{"compound": "Ba2MgAu3Zn4", "space_group": "P-4m2", "system": "Cd substituting for Mg, 1 in 4", "method": "optB88-vdW", "remark": "doubtful: it includes the strain energy of another functional's geometry", "substitution energy [eV]": 0.06}
{"compound": "(1 1 0)-oriented tetragonal Ge4MoW surface", "space_group": "P4/mmm", "system": "7.0 Å slab", "method": "r²SCAN+SOC", "E_vac − EF [eV]": 4.39}
{"compound": "(0 1 0)-oriented monoclinic LaRhSi2 surface", "space_group": "P21/m", "system": "8.2 Å slab", "method": "r2SCAN", "specific surface energy [J/m^2]": 1.26}
{"compound": "triclinic AsBiSb2Sn2Zn2", "space_group": "P1", "method": "r2SCAN", "atomic volume [Å^3/atom]": 30.6}
{"compound": "monoclinic ClSTl3", "space_group": "C2/m", "system": "Ca at the Tl position (Ca_Tl) (next to 3 S), on 1 of 18 sublattice sites", "method": "r²SCAN+rVV10+SOC", "substitution energy [eV]": -2.28}
{"compound": "trigonal NbS3SeW", "space_group": "P3m1", "method": "r²SCAN+rVV10", "a [Å]": 3.285, "c-axis lattice parameter [Å]": 24.96}
{"compound": "MnFe3Ni2", "space_group": "P4mm", "system": "(110) surface, 4.0 Å film", "method": "HSE06", "net magnetic moment μ [μB per atom]": 2.54}
{"compound": "TiRu3Al2", "system": "(010) film, about 13 Å thick ({110} on the underlying cubic axes)", "method": "PBEsol", "a [Å]": 3.020, "lattice parameter b [Å]": 4.230, "mean nearest-neighbour distance [Å]": 2.565, "thickness d from the bottommost to the topmost atom [Å]": 10.51}
{"compound": "monoclinic CoF5Mg", "space_group": "C2/c", "system": "neutral Co vacancy (V_Co), 28-atom supercell", "method": "r²SCAN0", "remark": "not the ground state; doubtful", "theoretical maximum gap around the Fermi energy [eV]": 1.001}
{"compound": "In7AlAs5Sb3", "space_group": "Pm", "system": "Sn substituting for As (site 1 of 5), 1 in 10", "method": "r2SCAN", "remark": "doubtful", "net μ_spin per cell [Bohr magnetons]": 0.259, "largest atomic spin magnetic moment [Bohr magnetons]": 0.055}
{"compound": "AuZn5", "space_group": "P-62m", "system": "(10-10) surface, 12.4 Å film", "method": "HSE06", "theoretical energy gap [eV]": 0.00}
{"compound": "La2Pt6Zn", "system": "(0001) surface slab, ~12 Å thick, indexed on the ordered crystal's axes, outermost Pt replaced by Pd", "method": "HSE06", "theoretical energy gap [eV]": 0.00}
{"compound": "monoclinic Ga4InP2Sb3", "space_group": "Cm", "method": "HSE06", "DOS within ~0.4 eV of EF [states/eV per atom]": 0.010}
{"compound": "monoclinic PtTe6V2", "space_group": "C2/m", "method": "HISS", "DOS within ~0.2 eV of EF [states/eV per atom]": 0.306, "spin polarization around the Fermi energy [%]": 11.71, "largest atomic spin magnetic moment [Bohr magnetons]": 2.038}
{"compound": "La3Pt2", "space_group": "R-3", "system": "neutral La vacancy (5-fold site), 30-atom cell", "method": "r2SCAN", "remark": "doubtful: a label or description may not fit the structure that was computed", "average outward displacement of the defect's nearest neighbors [Å]": -0.001, "largest host-atom relaxation distance [Å]": 3.322}
{"compound": "Cu6La2Sr", "system": "(10-10) surface slab, ~13 Å slab cut parallel to {11-20} of the hexagonal parent structure, with Ni occupying the outermost Cu sites", "method": "r2SCAN", "DOS within ~0.2 eV of EF [states/eV per atom]": 0.434}
{"compound": "(0 1 0)-oriented orthorhombic Rh5RuY6 surface", "space_group": "Cmmm", "system": "14.3 Å slab", "method": "SOGGA", "remark": "doubtful: it includes the strain energy of another functional's geometry", "specific surface energy [J/m^2]": 1.55}
{"compound": "monoclinic CoCuF6", "space_group": "C2/m", "system": "Cd at the Cu position (Cd_Cu), on 1 of 4 sublattice sites", "method": "rVV10", "DOS within ~0.4 eV of EF [states/eV per atom]": 0.453, "spin polarization around the Fermi energy [%]": -85.92, "net μ_spin per cell [Bohr magnetons]": 7, "largest atomic spin magnetic moment [Bohr magnetons]": 0.778}
{"compound": "Y2Cu2O5", "space_group": "C2/m", "system": "(010) surface, 3.9 Å film", "method": "HSE06", "remark": "doubtful: this k-mesh is coarse for a metal", "ionisation energy [eV]": 4.99}
{"compound": "HfTiSe3Te", "space_group": "P21/m", "method": "rVV10", "DOS within ~0.4 eV of EF [states/eV per atom]": 0.416}
{"compound": "(1 0 0)-oriented β-lead dioxide surface", "space_group": "P42/mnm", "system": "10.0 Å slab", "method": "N12", "electron affinity [eV]": 7.18}
{"compound": "rhombohedral Cr2AlC (chromium aluminum carbide)", "space_group": "R-3m", "system": "Si at the Al position (Si_Al), on 1 of 7 sublattice sites", "method": "PBEsol", "remark": "doubtful: the average over energy may be far from the value at the Fermi level itself, and can even change the other way", "spin polarization around the Fermi energy [%]": -14.96}
{"compound": "hexagonal CuIn3Ir2Mg3", "space_group": "P-62m", "method": "PBEsol", "heat of formation [eV/atom]": -0.19}
{"compound": "trigonal Br6Ca2Pb", "space_group": "P-31m", "method": "SG4", "remark": "doubtful: it includes the strain energy of another functional's geometry", "heat of formation [eV/atom]": -1.68}